DFT results

| Crystal | Case | Theory | Remark | Result |
|---|---|---|---|---|
| e + WHF$_{2}$ → F + WHF+ + 2e (dissociative ionization, gas phase) | - | PBE0-D3(BJ)//ωB97X-D3(BJ) | not checked against measurements; a ground state's spin is unsure | thermochemical threshold E$_{th}$(0 K) 14.10 eV |
| gaseous Mg(NH2)(OiPr) | name: amido(isopropoxo)magnesium | ωB97M-V//ωB97X-D3(BJ) | not checked against measurements | vertical ionization energy 8.90 eV; adiabatic ionization energy 8.63 eV; adiabatic EA 0.21 eV; vertical detachment energy of the anion 0.82 eV |
| fcc Rh Σ11 (113)[1-10] symmetric tilt grain boundary containing B solute | one solute atom per 0.84 nm² | RPBE | only its sign in r2SCAN was checked against measurements | effect of solute on work of separation, per solute atom, Rice-Wang (positive = cohesion-enhancing, negative = embrittling), ground-state solute site on either fracture surface 0.00 eV |
| HfO$_{2}$/SiO$_{2}$/(110) Si heterostructure | O atom (bonded to 1 Si at 1.64 Å and 2 Hf at 2.11 to 2.20 Å; at the SiO2/HfO2 interface nearest the channel's lower face) in a stack | PBEsol ΔSCF on HSE06 geometries | atoms' shifts narrowly missed their lab check; one small model of the interface | O 1s XPS chemical shift referenced to the mean line in the interior of the amorphous SiO$_{2}$ above the channel -0.39 eV; O 1s binding energy shift due to initial-state effects, relative to the line averaged over the interior of the amorphous SiO$_{2}$ film on the channel's upper side 0.08 eV; O 1s BE shift due to final-state effects, relative to the average line inside the amorphous SiO$_{2}$ layer on the upper side of the channel -0.47 eV |